First-principles data

The band of the bend of OH bonded to two Hf (the lower in wavenumber of 2 such; 3 modes per cell) at the reacting site before the step O-H* + HfI4 → O-HfI3* + HI on hydroxylated (-111)-oriented monoclinic HfO₂ surface with 2.3 × 10¹⁴ terminal and 2.3 × 10¹⁴ bridging OH per cm² (1.3 nm² cell) was studied in rev-vdW-DF2 (remark: not checked against measurements), where its infrared intensity (per cell, field normal to the surface) equals 94 km/mol. Within hybrid DFT (HSE06), monoclinic (P21/c) ZrO2 with Ce on 12.5% of the cation sites, with the dopants filling adjacent cation planes in turn, normal to the polar phase's b axis (stress-free, Zr28Ce4O64 cell) (remark: not checked against measurements) is found to have a shortest edge of the pseudocubic cell of 5.201 Å, a middle edge of the pseudocubic cell of 5.203 Å and a longest edge of the pseudocubic cell of 5.382 Å. Within r2SCAN+rVV10, hexafluoroacetylacetone (enol) adsorbed on clean (0001) surface of ruthenium (1.01 nm² cell) is found to have a shortest distance from the molecule's C to the surface's Ru of 2.11 Å, a shortest distance from the molecule's O to the surface's Ru of 2.04 Å, an elongation of the molecule's most stretched O-C bond on adsorption of 12 % and a net Bader charge of the adsorbed molecule of -1.09 e. The ligand transfer F* + SiCl4 → Cl* + SiFCl3, which hands Cl to a top Y atom (originally bonded to 8 F) on YF3(010) (1.66 nm² cell) was studied in transition-state theory on HSE06-D3(BJ)//r2SCAN+rVV10 (remark: r2SCAN+rVV10 missed its lab check on barriers), where its log10 of the rate of crossing the barrier in s⁻¹ (from the gas at 1 Torr, per free site, 150 °C) equals -1.4, its log10 of the rate of crossing the barrier in s⁻¹ (from the gas at 1 Torr, per free site, 250 °C) equals -0.9, its log10 of the rate of crossing the barrier in s⁻¹ (from the gas at 1 Torr, per free site, 350 °C) equals -0.6, its log10 of the rate constant of crossing the barrier in s⁻¹ (from the adsorbed state, 150 °C) equals 3.3, its log10 of the rate constant of crossing the barrier in s⁻¹ (from the adsorbed state, 250 °C) equals 5.0 and its log10 of the rate constant of crossing the barrier in s⁻¹ (from the adsorbed state, 350 °C) equals 6.1. a single Rh adatom at an A step (with a square microfacet), with Ni in every second site of its edge, of Rh(111) was studied in transition-state theory on RPBE with PBEsol's prefactor (remark: the same calculation in r2SCAN+rVV10 missed its lab check on barriers; the slab's magnetism may be an artefact; the added element's arrangement is assumed), where its rate per path of hopping along the step's foot (25 °C) equals 0.98 s⁻¹, its rate per path of hopping along the step's foot (100 °C) equals 360 s⁻¹, its rate per path of hopping along the step's foot (250 °C) equals 300000 s⁻¹ and its rate per path of hopping along the step's foot (400 °C) equals 1.3e+07 s⁻¹. Within HSE06 on r2SCAN geometries, Lu-doped ZnO (P63mc, 6.25% of Zn sites substituted, 2.6×10²¹ cm⁻³) (periodic array of neutral dopants, at the undoped r2SCAN lattice, no spin-orbit coupling) (remark: this method missed its lab check) is found to have an optical effective mass along c (undoped host with as many electrons in rigid bands) of 0.538 m_e and an optical effective mass perpendicular to c (undoped host with as many electrons in rigid bands) of 0.557 m_e. Within PBEsol ΔSCF on r2SCAN+rVV10 geometries, an N atom (in N2O; bonded to N, and to C of the surface) of reacted N2O (turned into CH3N2O (with CH3 from the slab, on Si)) on α-cristobalite SiO2(101) with 4.9 Si-CH3 per nm² (coverage 0.61 per nm²) (remark: not checked against measurements; other products may be lower; less sure, as electrons probably drifted into a level that the hole pulls down) is found to have a core-level N 1s binding-energy shift (relative to N bonded to N in gaseous N2O) of -2.81 eV. polar orthorhombic ZrO₂ (space group 29) with cation-site Mg at 3.12% and compensating O vacancies on 1.56% of the O sublattice ((111) film at +3% biaxial strain, one quasi-random Zr31MgO63 cell, single domain, axis 1 the long one and 3 along the polarization as counted from fluorite) was studied in DFT-LDA (remark: not checked against measurements; the polar phase is strongly distorted), where its piezoelectric constant d33,f of a clamped film (along its normal) equals 7.52 pm/V. tmeda adsorbed on Si-terminated CoSi2(111) (tmeda: tetramethylethylenediamine) was studied in rev-vdW-DF2 (remark: this method missed its lab check on binding energies), where its harmonic free energy of adsorption at 10 Pa (200 °C) equals -0.09 eV, its harmonic free energy of adsorption at 10 Pa (300 °C) equals 0.21 eV and its harmonic free energy of adsorption at 10 Pa (400 °C) equals 0.51 eV. tBuCOOH adsorbed on bare Mo(110) (coverage 0.89 per nm², intact) was studied in vdW-DF2, where its shortest bond from adsorbate C to surface Mo equals 2.28 Å. Within ωB97M-V//ωB97X-D3(BJ), the gas-phase dissociation MoO2Cl(NEtMe)⁻ → MoO2(NEtMe)⁻ + Cl (remark: not checked against measurements; far from the other functionals) is found to have a dissociation energy at 0 K of 4.40 eV. H_i defect in amorphous Ga-Zn oxide, cation ratio Ga:Zn = 1:2 (mean over samples) was studied in HISS (remark: a learned potential made the glass; the activation energy is too high, to judge by measurements), where its long-range migration barrier from the deepest site (charge +1) equals 1.59 eV.